First-principles data

[PET-MAD-S 1.6+D3(BJ) (machine-learned potential)] rutile TiO2 (P42/mnm), (110) surface, 16.1 Å film: surface formation energy = 1.1 J/m2 [experimental value: TiO2 (rutile, P42/mnm): mean surface energy = 2.2 J/m² (calorimetry)]
[PBE+D3(BJ)] trigonal ordered GaSe₀.₅S₀.₅ (P-3m1, trigonal): volume per atom = 23 Å^3/atom
[r2SCAN+rVV10] Hf2Ti2NbC2N3 (Imm2): density of states N(E) averaged over approximately EF ± 0.4 eV = 0.331 states/eV per atom
[DFT (PBEsol)] Sc4GaN5 (C2/m), (110) surface, 8.9 Å film: surface formation energy = 2.7 J/m2
[MS2] cubic Cs₂AgYF₆ (Fm-3m, cubic), neutral vacancy on the Y sublattice, 40 atoms per supercell (remark: doubtful: the moment doesn't fit the electron count, so bands are partly filled on this k-mesh): net μ_spin per cell = 2.826 μ_B, largest single-site spin moment (m_max) = 0.586 μ_B
[DFT (PBE)] orthorhombic TiVSi₄(110) surface (F222, orthorhombic), 8.1 Å slab: work function φ = 4.1 eV
[BLYP] tetragonal ordered SrSe₀.₅S₀.₅ (P4/mmm, tetragonal), Sb substitutional on Se, 1 in every 8 substituted: net μ_spin per cell = 1 μ_B, largest single-site spin moment (m_max) = 0.597 μ_B
[revPBE] Fe3Ge (Pm-3m): theoretical Eg = 0.0 eV
[PBE+D3] tetragonal AlBN₂ (P-4m2, tetragonal), Pb substitutional on Al, 1 in every 8 substituted: theoretical largest gap near EF = 2.326 eV, theoretical gap between the highest occupied and lowest unoccupied levels = 0.285 eV
[DFT (PBEsol)] wurtzite GaAs (P63mc), (10-10) surface, 6.9 Å film: theoretical Eg = 1.1 eV [experimental value: bulk GaAs (zincblende, F-43m): band gap = 1.4 eV]
[r2SCAN meta-GGA] rhombohedral LiCa₃MgB₃N₆ (R-3m, rhombohedral): formation energy = -1.2 eV atom⁻¹
[DFT (PBEsol)] zinc-blende HgTe(110) surface, 9.2 Å slab: avg. NN distance rNN = 2.764 angstrom, extent of the slab's atomic coordinates along the surface normal = 7.409 angstrom, minimum interatomic distance = 2.756 angstrom
[DFT (PBE)] tetragonal Ba₂CaWO₆ (I4/m, tetragonal), neutral F interstitial, 30-atom supercell, elemental reference states (remark: doubtful: it includes the strain energy of another functional's geometry): energy of formation = -0.6 eV
[r2SCAN meta-GGA] ThRu2Ge2 (I4/mmm), (100) surface, 8.5 Å film: work function φ = 4.2 eV
[DFT (PBEsol)] rhombohedral ordered HgSe₀.₅Te₀.₅(11-20) surface (R3m, rhombohedral), 9.1 Å slab (remark: doubtful: it includes the strain energy of another functional's geometry): surface formation energy = 0.2 J/m2
[RPBE] tetragonal YFeNiSi₂(100) surface (I-4m2, tetragonal), 3.8 Å slab (remark: doubtful): work function φ = 3.8 eV
[r2SCAN meta-GGA] hexagonal NaAg₂ (P6/mmm, hexagonal), Cu substitutional on Ag, 1 in every 18 substituted: substitution energy E_sub = 0.6 eV
[DFT (PBEsol)] TaNb4N5 (P-6m2), S substituting for N (site 1 of 3), 1 in 20: cell length a = 2.952 angstrom, c-axis lattice parameter = 14.40 angstrom, average of the 6 shortest interatomic distances from the doping site = 2.325 angstrom, volumetric strain based on volume per atom = 2.119 %
[DFT (PBEsol)] monoclinic ordered Si₀.₅Ge₀.₅ (Pm, monoclinic), neutral H interstitial, 32 atoms per supercell: maximum host-atom displacement = 0.521 angstrom
[DFT (PBE)] tetragonal RuNiSi₄ (P4/mmm, tetragonal): density of states N(E) averaged over approximately EF ± 0.2 eV = 0.360 states/eV per atom
[r2SCAN meta-GGA] PtCu4 (Immm), (001) surface, 6.5 Å film: surface formation energy = 2.0 J/m2
[SCAN] monoclinic Sn₅Si₄C₃ (Cm, monoclinic) (remark: doubtful: it includes the strain energy of another functional's geometry): formation energy = 0.6 eV atom⁻¹
[HSE06 hybrid DFT] trigonal WMoTe₃S (P3m1, trigonal): theoretical Eg = 0.8 eV
[MACE-MPA-0 (machine-learned potential)] monoclinic MgZnInAl₃O₈ (Cm, monoclinic): formation energy = -2.6 eV atom⁻¹